* Re3Sn (space group #223): LAK density of states N(E) averaged over approximately E_F ± 0.2 eV 1.006 states/eV per atom